DFT results

a-SiO2 with a surface OH coverage of 4.1 per nm², inhibitor layer of isopropanol (bound by iPrOH → C3H7O* + H*, opening a bond of the surface), 1.45 nm² surface unit cell, packing density 0.7 molecules/nm²; r2SCAN+rVV10 (remark: one patch of a glass that a learned potential made; sensitive to the site; the slab has a lower form; this layer may not form); mean d(O-Si) of the bonds to the surface: 1.63 Å; mean Q_Bader of a molecule's largest adsorbed fragment: -0.80 e; change in the cell's dipole moment from the uninhibited surface (positive if its positive end points outward): 0.39 e Å